First-principles data

With DFT-r2SCAN, we obtain for β-LiZnPO4·H2O a minimum H–O interatomic distance of 0.97 Å, a minimum P–O interatomic distance of 1.54 Å, a minimum Li–O interatomic distance of 1.91 Å and a minimum Zn–O interatomic distance of 1.93 Å. With DFT-r2SCAN, we obtain for CoIr5Al6 in Cmmm a minimum Co–Al interatomic distance of 2.53 Å and a minimum Ir–Al interatomic distance of 2.54 Å.